When rock salt lutetium monosulfide is calculated with HSE (remark: not checked against measurements), the resistivity–mean free path product, constant-λ approximation is 9.39 ×10⁻¹⁶ Ω m². We ran r2SCAN with HSE06 band edges on a substitutional magnesium dopant (MgGe) in germanium (remark: a further charge may be stable; this method missed its lab check) and found that its highest stable charge state is 0.00 e and its lowest stable charge state is -2 e. We ran ωB97M-V/SMD//B3LYP-D4 on the first transition state in the aqueous cleavage of the Si-N bond of Si(OH)3-N(SiH3)2 (a cluster model of silicon nitride) by water (helped by NH4⁺) (3 further explicit waters, etchant at 1 mol/L, associative path; at this point: Si-O forms and H transfer) and found that its Si–N(leaving group) Wiberg bond index is 0.42, its IAO-derived charge of the silicon center is 1.83 e, its IAO charge on the leaving N is -1.09 e and its Wiberg index for the partially formed Si-O bond is 0.34. When a Zn atom (bonded to 4 O; 3.98 Å from the defect) at an O vacancy holding two H (charge 0; as two H on metals; the missing O was bonded to 2 In and 1 Zn; nearest metals In at 2.0 Å, Zn at 2.1 Å, In at 2.1 Å, Zn at 3.6 Å and Zn at 3.6 Å) in low-density amorphous structure of InGaZnO4 at 5.53 grams per cubic centimetre is calculated with LAK on r2SCAN geometries (remark: such values missed their lab check; a learned potential made the glass), the ⁶⁷Zn NMR quadrupolar coupling parameter C_Q is 24.6 MHz. We ran HSEsol on Cu on Sn's site in rutile SnO2 in P42/mnm (in its lowest form at each charge) (remark: the supercell may bias an open shell's anisotropy; not checked against measurements) and found that its algebraically smallest eigenvalue of Pij, the elastic dipole tensor, in the +1 charge state with EF at the valence-band edge (positive if the crystal expands) is -10.8 eV, its middle principal elastic dipole moment at charge +1, Fermi level at VBM (sign convention: positive expands the crystal) is -6.5 eV and its maximum eigenvalue of the elastic dipole tensor Pij for q = +1 and EF = E_VBM (positive = expansive) is 4.8 eV. When a pair of neutral Ne and Tl atoms in vacuum (lowest-lying state found, taken as positive with the positive pole at Tl) is calculated with scalar-relativistic r2SCAN, the μ(R = 0.25 Å) is -3.52 D, the μ(R = 0.3 Å) is -2.12 D, the μ(R = 0.35 Å) is -0.47 D, the μ(R = 0.4 Å) is -0.70 D, the μ(R = 0.45 Å) is 0.19 D and the μ(R = 0.5 Å) is 1.37 D. We ran PBEsol ΔSCF on HSE06 geometries on a Si atom (bonded to 1 F at 1.58 Å and 3 O at 1.60 to 1.62 Å; bonded to the added F; 3.6 Å into the amorphous SiO2 from the interface) at a Si dangling bond (backed by three O) with added F (charge 0; 3.9 Å into the amorphous SiO2 from the interface) in a stack of structural model 3 of SiO2 on (001)-oriented Si (remark: atoms' shifts narrowly missed their lab check; one small model of the interface; the frozen core made Si's shifts 12% too large in test molecules; includes this model's interface dipole) and found that its Si 2p core-level binding-energy shift ΔEB from the average peak position inside the pristine silicon is 4.22 eV, its initial-state Si 2p CLS vs. the mean line of the defect-free Si interior is 1.74 eV and its final-state component of the Si 2p CLS (vs. defect-free Si interior average) is 2.48 eV. We ran ωB97X-D3(BJ) on the ZrF3 + CH3F abstraction channel of the gas-phase ZrF4 + CH3 reaction and found that its Hirshfeld charge q(Zr) in the first product is 0.85 e, its C-F distance (new bond, second product) is 1.39 Å, its MBO(C–F) for the new bond in the second product is 0.86 and its net charge on C in the second product from Hirshfeld population analysis is -0.01 e. When polar orthorhombic (Pca21) Hf0.5Zr0.5O2 with Ce on 6.25% of the cation sites ((001) film at -3% biaxial strain, one quasi-random Hf15Zr15Ce2O64 cell) is calculated with GGA-PBEsol (remark: not checked against measurements), the lattice constant a is 5.103 Å, the unit-cell parameter b is 4.909 Å and the lattice constant c is 5.196 Å. When an extra Bi atom in organosilicate glass (SiCOH) with CH2 as a quarter of its bridges (charge 0, mean over cells' lowest sites) is calculated with DD-PBE0 on r2SCAN geometries (remark: not checked against measurements; the glass is a bond-switching model), the formation energy with μ_Bi set to the energy of an isolated Bi atom is 0.13 eV. When gaseous CaCl2 (name: calcium dichloride) is calculated with ωB97M-V without VV10//ωB97X-D3(BJ), the electric dipole moment is 0.00 D. We ran LDA on r2SCAN+rVV10 geometries on a vacancy of oxygen at the 180-degree domain wall on (010) in polar orthorhombic (Pca21) Hf0.5Zr0.5O2 (with tetragonal displacements inverted across the wall and no slip of the polar layers, giving local Pbca order, alternating cation planes normal to c, charge state +2, 3-fold coordinated oxygen site at (0.25, 0.75, 0.25) in reduced coordinates of the nonpolar parent, 53 Å² of wall per defect, wall motion taking oxygen across the cation plane) (remark: not checked against measurements) and found that its total barrier to moving the same area of domain wall with no defect present is 0.766 eV.